{"formula": "scandium hafnium antimonide (ScHf2Sb)", "sg": "Cmcm", "xc": "r²SCAN", "formation energy per atom [eV/atom]": -0.36}
{"formula": "Ag2MgSiSe4", "sg": "I-42m", "xc": "r2SCAN+rVV10", "formation energy per atom [eV/atom]": -0.57}
{"formula": "thorium copper carbide (Th2CuC2)", "sg": "I4/mmm", "xc": "r²SCAN", "formation energy per atom [eV/atom]": -0.38}
{"formula": "Fe-Ir compound FeIr2", "sg": "Cmmm", "xc": "r²SCAN", "formation energy per atom [eV/atom]": -0.10}
{"formula": "SnAs4O12", "sg": "Pbcn", "xc": "r²SCAN", "formation energy per atom [eV/atom]": -1.31}
{"formula": "ilmenite-type NaBiO3", "xc": "r2SCANh", "formation energy per atom [eV/atom]": -1.24}
{"formula": "In5PbSb3Te", "sg": "P1", "xc": "r2SCAN+rVV10", "formation energy per atom [eV/atom]": -0.16}
{"formula": "Zn5TeSe4", "sg": "I-4m2", "xc": "HSE", "formation energy per atom [eV/atom]": -0.81}
{"formula": "sodium aluminum sulfide (NaAlS2)", "sg": "I-42d", "xc": "HSE06+D3", "formation energy per atom [eV/atom]": -1.39}
{"formula": "thallium nickel oxide (TlNi3O6)", "sg": "Cmcm", "xc": "r²SCAN", "formation energy per atom [eV/atom]": -0.97}
{"formula": "yttrium indium sulfide (Y3InS6)", "sg": "Pnnm", "xc": "r²SCAN", "formation energy per atom [eV/atom]": -1.99}
{"formula": "Tc2Si", "sg": "I4/mmm", "xc": "r²SCAN", "formation energy per atom [eV/atom]": -0.42}
{"formula": "hafnium zirconium carbide (HfZr4C4)", "sg": "I4/m", "xc": "r²SCAN", "formation energy per atom [eV/atom]": -0.94}
{"formula": "Y-Mg-Zn compound YMgZn4", "sg": "P6/mmm", "xc": "r²SCAN", "formation energy per atom [eV/atom]": -0.33}
{"formula": "strontium cadmium arsenide (Sr2CdAs2)", "sg": "Cmc21", "xc": "r²SCAN", "formation energy per atom [eV/atom]": -1.15}
{"formula": "yttrium magnesium chromium sulfide (YMg2Cr3S8)", "sg": "R-3m", "xc": "r²SCAN", "formation energy per atom [eV/atom]": -1.43}
{"formula": "hafnium platinum carbide (Hf6PtC4)", "sg": "C2/m", "xc": "HSE", "formation energy per atom [eV/atom]": -0.86}
{"formula": "Ti8Al4CN3", "sg": "P-3m1", "xc": "r²SCAN", "formation energy per atom [eV/atom]": -1.16}
{"formula": "Li-Mg-In compound LiMgIn", "sg": "P63/mmc", "xc": "r²SCAN", "formation energy per atom [eV/atom]": -0.25}
{"formula": "strontium bismuth oxide (Sr3Bi2O)", "sg": "Pbam", "xc": "r²SCAN", "formation energy per atom [eV/atom]": -1.61}
{"formula": "yttrium selenide (Y3Se4)", "sg": "Cmmm", "xc": "r²SCAN", "formation energy per atom [eV/atom]": -2.17}
{"formula": "barium vanadium oxide (BaV2O6)", "sg": "C222", "xc": "r²SCAN", "formation energy per atom [eV/atom]": -2.84, "measured": "formation enthalpy -2282 kJ/mol (298 K)"}
{"formula": "Rh-Ta-Ga compound Rh2TaGa", "sg": "Fm-3m", "xc": "GGA-PBEsol", "formation energy per atom [eV/atom]": -0.54}
{"formula": "Ba3SrY8Cu4O20", "sg": "Pm", "xc": "r2SCAN+U", "formation energy per atom [eV/atom]": -3.06}